compound	space group	system	functional	remark	result
PtS3TeW	P3m1	-	PBE+D3(BJ)	-	cell volume per atom 19.5 Å^3/atom
ZrTa3Si2	Pmc21	-	DFT (PBE)	-	longest Zr–neighbour distance in the first coordination sphere 3.376 Å
PbSb2Te4	-	free-standing 2D crystal	DFT (PBEsol)	-	electron affinity (EA) 4.36 eV
Hf3GeSi2N8	Pm	-	DFT (PBEsol)	-	average electron effective mass 0.43 m₀
Al2B2N3Sb	Amm2	at 6 GPa	DFT (PBEsol)	-	cell volume per atom 13.2 Å^3/atom
ZrCr2MoN4	P3m1	P3m1 order with 12% unlike pairs	DFT (PBEsol)	not the ground state; doubtful: a reported test of magnetic order or of stability may not show what is said of it	max. atomic spin moment m_s 0.002 μ_B
ordered Mg0.25Cd0.25Zn0.5S	Amm2	+2.4% (010) biaxial strain	WC	-	calculated minimum direct energy gap 1.747 eV
ClNSn	P3m1	-1% uniaxial deformation along [1-100]	HSE06@PBE	-	calculated minimum direct energy gap 1.954 eV
C4Nb2TaV	R3m	-	DFT (PBE)	-	cell volume per atom 10.7 Å^3/atom
Ba3HfO9Ti2	Cmmm	-	DFT (PBE)	-	longest Hf–neighbour distance in the first coordination sphere 2.106 Å
GeNi3PtSi3	Pm	+1.5% (010) biaxial strain	DFT (PBEsol)	-	cell volume per atom 13.1 Å^3/atom
ordered Ta0.25Nb0.75S2	P2/m	-	DFT (PBE)	doubtful: it includes the strain energy of another functional's geometry	heat of formation -1.01 eV per atom